crystal; symmetry; method; result
Bi2MgTiO6; R3; an optimally tuned hybrid (PBE-based); "optimally tuned α_SR 20.6 %; ⟨r²⟩ − ⟨r⟩² of the Wannier function used for tuning 1.80 Å²"
BaCu4O3; I-4; r2SCAN; "volumetric mass density 5.62 g/cc; ΔE vs. competing phases 69 meV/atom; E_coh per atom 4.32 eV/atom"
Fe4CoNiAs6; P21/m; r2SCAN; enthalpy of formation -0.1 eV/atom
Ni6GaGe2; P-62m; r2SCAN; enthalpy of formation -0.2 eV/atom